PBEsol+DMFT run on NiZnGa in Imma finished: largest local d moment surviving at long times in the paramagnet = 0.043 μB, maximum equal-time d-shell moment = 0.943 μB, QP mass enhancement = 1.136
PBEsol+DMFT run on AgNiP in P4/nmm, on the lattice of MgNiP finished: largest local d moment surviving at long times in the paramagnet = 0.082 μB, maximum equal-time d-shell moment = 0.998 μB, QP mass enhancement = 1.169